Compound, Space group, Case, Functional, Remark, Energy of formation [eV]
PbS, P63mc, "neutral F(i), supercell of 36 atoms, under lead-rich conditions", rev-vdW-DF2, doubtful, -2.3
Ge7Si5, P3m1, "neutral V(Ge) (site 5 of 7), supercell of 48 atoms, under silicon-rich conditions", PET-MAD-S 1.6 (machine-learned potential), -, 2.6
Hf3ZrN4, Pm-3m, "neutral V(N) (next to 4 Hf and 2 Zr), 32-atom supercell, referenced to the pure elements", DFT-r2SCAN, -, 3.5
HfTa2NbC3, R3m, "neutral Hf vacancy, 28-atom cell, from the pure elements", PET-OMAD-S (machine-learned potential), -, 6.3
HfTiSn2S8, C2/m, "neutral Hf(Sn), 24-atom supercell, referenced to the pure elements", DFT-PBE, -, -3.7
BiCuSeO, P4/nmm, "neutral V(Se), 32-atom supercell, referenced to the pure elements", SCAN, doubtful: it includes the strain energy of another functional's geometry, 2.7
Zr2Nb3CN4, Cm, "neutral Nb-on-Zr antisite (next to 6 N), 30-atom cell, from the pure elements", vdW-DF2, doubtful: it includes the strain energy of another functional's geometry, 1.3
HfSn3O8, Pmmm, "neutral V(O) (site 4 of 4), 24-atom supercell, referenced to the pure elements", SevenNet-0 (machine-learned potential), -, 4.6
RuO2, P42/mnm, "neutral O(i), supercell of 24 atoms, under ruthenium-rich conditions", DFT-PBEsol, -, 4.6
Sc3AlO6, R3, "neutral V(O) (site 2 of 2), 40-atom supercell, referenced to the pure elements", DFT-PBEsol, -, 6.7
IrO2, P42/mnm, "neutral V(Ir), supercell of 24 atoms, under oxygen-rich conditions", DFT-r2SCAN, -, 1.1
B20 FeSi, -, "neutral V(Fe), supercell of 32 atoms, under silicon-rich conditions", DFT-PBE, -, 0.2
Ru4GeSi3, R3, "neutral H(i), 32-atom supercell, referenced to the pure elements", r²SCAN+rVV10, doubtful: it includes the strain energy of another functional's geometry, 0.9
SnGeO4, P-3m1, "neutral V(Sn), 24-atom supercell, referenced to the pure elements", DFT (LDA), doubtful: it includes the strain energy of another functional's geometry, 10.7
Si4GeSn3, P2, "neutral V(Si) (site 2 of 3), 32-atom supercell, referenced to the pure elements", DFT-r2SCAN, -, 1.8
Sc3Ga2AlN6, Cm, "neutral Ga vacancy (site 1 of 2), 36-atom cell, from the pure elements", DFT-r2SCAN, -, 6.9